{"compound": "α-cristobalite SiO2(101) surface with 4.9 single silanol groups per nm²", "system": "loss peak (mostly the O-H stretch of hydrogen-bonded OH bonded to Si) in the infrared difference spectrum (after less before, reacting groups only, field normal to the surface, 20 cm-1 line width) of the step O-Ru(C5H5)* + H2O + H2O → O-Ru(OH)* + CpH + H2O (earlier: RuCp2 binds at O-H and loses Cp as CpH), 1.6 nm² surface cell", "method": "r2SCAN+rVV10", "remark": "such values missed their lab check in r2SCAN+rVV10; the product may have lower forms", "harmonic vibrational wavenumber ν̃ [cm-1]": 3530}